At the DFT (r2SCAN) level, Ca3Hg2 in P4/mbm, #127 shows a states at the Fermi level of 0.72 per eV per atom.
According to DFT (r2SCAN), Fe6NiPt12 in R-3 has a states at the Fermi level of 0.78 per eV per atom.
At the DFT (r2SCAN) level, Cu8Au3 in C2/m shows a states at the Fermi level of 0.28 per eV per atom.
According to DFT (r2SCAN), Co2Rh3Pt2 in Cmmm, #65 has a states at the Fermi level of 0.98 per eV per atom.
According to DFT (r2SCAN), CrPt2Sn4 in R-3m, #166 has a states at the Fermi level of 0.34 per eV per atom.
According to DFT (r2SCAN), Cs2BaZn3F12 in R-3m has a states at the Fermi level of 0.23 per eV per atom.
At the DFT (r2SCAN) level, Pd4AuAl in Cmmm, #65 shows a states at the Fermi level of 0.35 per eV per atom.
At the r²SCAN+U level, MnCr2IrO8 in Cmmm, #65 shows a states at the Fermi level of 0.25 per eV per atom.
According to DFT (r2SCAN), La4RuCu in C2/c, #15 has a states at the Fermi level of 1.08 per eV per atom.
At the DFT (r2SCAN) level, Y8Si3PS4 in R-3m, #166 shows a states at the Fermi level of 0.18 per eV per atom.
According to DFT (r2SCAN), Ca2ScPt4Ga3 in P-4m2, #115 has a states at the Fermi level of 0.40 per eV per atom.
According to DFT (r2SCAN), TaRhPdPt in I-4m2, #119 has a states at the Fermi level of 0.55 per eV per atom.
At the DFT (r2SCAN) level, CaFe4Ga8 in I4/mmm, #139 shows a states at the Fermi level of 0.47 per eV per atom.
At the DFT (r2SCAN) level, Hf2Rh2Ag in P4/mbm shows a states at the Fermi level of 0.66 per eV per atom.
According to DFT (r2SCAN), Rh3ZnC in Pm-3m, #221 has a states at the Fermi level of 0.69 per eV per atom.
According to DFT (r2SCAN), La5Pt2Sb in I4/mcm, #140 has a states at the Fermi level of 0.84 per eV per atom.